First-principles data

r2SCAN meta-GGA gives Zr2Rh5ZnB2 (P4/mbm) a Zr 4d orbital occupancy per atom of 2.9, a barycentre of the filled part of the Zr 4d band referenced to the Fermi energy of -3.37 eV, a Rh 4d orbital occupancy per atom of 8.3, a barycentre of the filled part of the Rh 4d band referenced to the Fermi energy of -3.43 eV, a Zn 3d orbital occupancy per atom of 10 and a barycentre of the filled part of the Zn 3d band referenced to the Fermi energy of -7.21 eV.
r2SCAN+rVV10 predicts that Sn₂Ag₅Te₇ (C2) has an Ag 4d orbital occupancy per atom of 9.9, a barycentre of the filled part of the Ag 4d band referenced to the Fermi energy of -4.01 eV, a Sn 5s orbital occupancy per atom of 1.4, a barycentre of the filled part of the Sn 5s band referenced to the Fermi energy of -8.05 eV, a Sn 5p orbital occupancy per atom of 2.2 and a Te 5s orbital occupancy per atom of 1.8.
r2SCAN meta-GGA gives BaNb₂O₁₁As₂ (R3̄m) a Ba 5p orbital occupancy per atom of 6.0, an occupied Ba 5p band center relative to the valence band maximum of -10.26 eV, a Nb 4d orbital occupancy per atom of 2.5, an occupied Nb 4d band center relative to the valence band maximum of -3.93 eV, an As 4s orbital occupancy per atom of 0.5 and an occupied As 4s band center relative to the valence band maximum of -8.49 eV.
r2SCAN meta-GGA predicts that La2RuIr3As4 (P-4m2) has a La 5d orbital occupancy per atom of 2.2, a barycentre of the filled part of the La 5d band referenced to the Fermi energy of -2.99 eV, a La 4f orbital occupancy per atom of 0.2, a barycentre of the filled part of the La 4f band referenced to the Fermi energy of -2.03 eV, a Ru 4d orbital occupancy per atom of 7.3 and a barycentre of the filled part of the Ru 4d band referenced to the Fermi energy of -2.43 eV.
r2SCAN meta-GGA predicts that WTa₃ (P2/m) has a Ta 5d orbital occupancy per atom of 4.0, a barycentre of the filled part of the Ta 5d band referenced to the Fermi energy of -1.90 eV, a W 5d orbital occupancy per atom of 5.0 and a barycentre of the filled part of the W 5d band referenced to the Fermi energy of -2.06 eV.
r2SCAN meta-GGA gives FePd3Cu2 (P4/mmm) a Fe 3d orbital occupancy per atom of 6.4, a barycentre of the filled part of the Fe 3d band referenced to the Fermi energy of -3.98 eV, a Pd 4d orbital occupancy per atom of 9.4, a barycentre of the filled part of the Pd 4d band referenced to the Fermi energy of -3.14 eV, a Cu 3d orbital occupancy per atom of 9.8 and a barycentre of the filled part of the Cu 3d band referenced to the Fermi energy of -2.20 eV.
r2SCAN meta-GGA gives LaSrGe₄ (I4̄m2) a La 5d orbital occupancy per atom of 2.1, a barycentre of the filled part of the La 5d band referenced to the Fermi energy of -2.42 eV, a La 4f orbital occupancy per atom of 0.2, a barycentre of the filled part of the La 4f band referenced to the Fermi energy of -1.44 eV, a Ge 4s orbital occupancy per atom of 1.4 and a barycentre of the filled part of the Ge 4s band referenced to the Fermi energy of -8.91 eV.
r2SCAN meta-GGA gives Ga₃PtSc₂ (Fmmm) a Sc 3d orbital occupancy per atom of 1.8, a barycentre of the filled part of the Sc 3d band referenced to the Fermi energy of -2.30 eV, a Pt 5d orbital occupancy per atom of 8.9, a barycentre of the filled part of the Pt 5d band referenced to the Fermi energy of -3.82 eV, a Ga 4s orbital occupancy per atom of 1.1 and a barycentre of the filled part of the Ga 4s band referenced to the Fermi energy of -7.22 eV.
r2SCAN meta-GGA predicts that Zr₃UN₄ (P2/c) has a U 6d orbital occupancy per atom of 2.0, a barycentre of the filled part of the U 6d band referenced to the Fermi energy of -4.47 eV, a U 5f orbital occupancy per atom of 2.9, a barycentre of the filled part of the U 5f band referenced to the Fermi energy of -1.32 eV, a Zr 4d orbital occupancy per atom of 2.4 and a barycentre of the filled part of the Zr 4d band referenced to the Fermi energy of -3.76 eV.
r2SCAN+rVV10 predicts that Fr2AgBi (Cmcm) has an Ag 4d orbital occupancy per atom of 9.9, an occupied Ag 4d band center relative to the valence band maximum of -3.92 eV, a Bi 6s orbital occupancy per atom of 1.8, an occupied Bi 6s band center relative to the valence band maximum of -9.81 eV, a Bi 6p orbital occupancy per atom of 4.4 and an occupied Bi 6p band center relative to the valence band maximum of -0.84 eV.
r2SCAN+rVV10 gives CaNTe (P2₁/c) a N 2p orbital occupancy per atom of 3.1, an occupied N 2p band center relative to the valence band maximum of -7.83 eV, a Te 5s orbital occupancy per atom of 1.8, an occupied Te 5s band center relative to the valence band maximum of -9.77 eV, a Te 5p orbital occupancy per atom of 5.4 and an occupied Te 5p band center relative to the valence band maximum of -1.28 eV.
r2SCAN meta-GGA predicts that InCe₂Na₃S₆ (C2/m) has a S 3p orbital occupancy per atom of 4.8 and an occupied S 3p band center relative to the valence band maximum of -3.15 eV.
r2SCAN meta-GGA gives Al₃Co₄Ti₂ (P3̄m1) a Ti 3d orbital occupancy per atom of 3.0, a barycentre of the filled part of the Ti 3d band referenced to the Fermi energy of -2.43 eV, a Co 3d orbital occupancy per atom of 7.9, a barycentre of the filled part of the Co 3d band referenced to the Fermi energy of -2.45 eV, an Al 3p orbital occupancy per atom of 2.6 and a barycentre of the filled part of the Al 3p band referenced to the Fermi energy of -3.77 eV.
r2SCAN+rVV10 gives Ti₂Gd₂O₅Te₂ (I4/mmm) an O 2p orbital occupancy per atom of 4.9, a barycentre of the filled part of the O 2p band referenced to the Fermi energy of -5.27 eV, a Te 5s orbital occupancy per atom of 1.7, a barycentre of the filled part of the Te 5s band referenced to the Fermi energy of -10.38 eV, a Te 5p orbital occupancy per atom of 4.4 and a barycentre of the filled part of the Te 5p band referenced to the Fermi energy of -1.80 eV.
r2SCAN+rVV10 gives Au₂CsAsS₄ (I222) an As 4p orbital occupancy per atom of 2.7, a S 3p orbital occupancy per atom of 4.6 and an occupied S 3p band center relative to the valence band maximum of -2.94 eV.
r2SCAN meta-GGA gives RuMoVTa (P4mm) a Ta 5d orbital occupancy per atom of 3.8, a barycentre of the filled part of the Ta 5d band referenced to the Fermi energy of -3.05 eV, a V 3d orbital occupancy per atom of 3.8, a barycentre of the filled part of the V 3d band referenced to the Fermi energy of -2.23 eV, a Mo 4d orbital occupancy per atom of 5.4 and a barycentre of the filled part of the Mo 4d band referenced to the Fermi energy of -2.49 eV.
r2SCAN meta-GGA predicts that EuZrAs2 (R-3m) has an As 4p orbital occupancy per atom of 3.8 and a barycentre of the filled part of the As 4p band referenced to the Fermi energy of -2.67 eV.
r2SCAN meta-GGA predicts that BiEu₃Pb₄O₁₄ (R3̄m) has a Pb 6s orbital occupancy per atom of 0.9, an occupied Pb 6s band center relative to the valence band maximum of -7.19 eV, a Pb 6p orbital occupancy per atom of 0.9, an occupied Pb 6p band center relative to the valence band maximum of -3.65 eV, a Eu 5d orbital occupancy per atom of 1.0 and an occupied Eu 5d band center relative to the valence band maximum of -2.77 eV.
r2SCAN meta-GGA gives HfZr2As2 (P4/mbm) an As 4p orbital occupancy per atom of 3.7 and a barycentre of the filled part of the As 4p band referenced to the Fermi energy of -4.46 eV.
r2SCAN meta-GGA predicts that Ru₂SbAs₃ (Pm) has a Ru 4d orbital occupancy per atom of 7.4, an occupied Ru 4d band center relative to the valence band maximum of -2.40 eV, a Sb 5s orbital occupancy per atom of 1.6, an occupied Sb 5s band center relative to the valence band maximum of -9.34 eV, a Sb 5p orbital occupancy per atom of 3.1 and an occupied Sb 5p band center relative to the valence band maximum of -3.40 eV.
r2SCAN meta-GGA predicts that Rh₄BaGe₆ (I4̄2m) has a Ge 4p orbital occupancy per atom of 2.6 and a barycentre of the filled part of the Ge 4p band referenced to the Fermi energy of -3.43 eV.
r2SCAN+rVV10 gives MgGeI₄ (C2/m) a Ge 4s orbital occupancy per atom of 2.0, an occupied Ge 4s band center relative to the valence band maximum of -6.50 eV, a Ge 4p orbital occupancy per atom of 1.9, an I 5p orbital occupancy per atom of 5.4 and an occupied I 5p band center relative to the valence band maximum of -2.17 eV.
r2SCAN+rVV10 gives C₉H₁₆B₉CoP₂ (P1̄) a P 3p orbital occupancy per atom of 3.1, an occupied P 3p band center relative to the valence band maximum of -3.38 eV, a H 1s orbital occupancy per atom of 0.8 and an occupied H 1s band center relative to the valence band maximum of -4.55 eV.
r2SCAN meta-GGA predicts that PrAuPb (P63/mmc) has a Pb 6p orbital occupancy per atom of 3.1 and a barycentre of the filled part of the Pb 6p band referenced to the Fermi energy of -2.46 eV.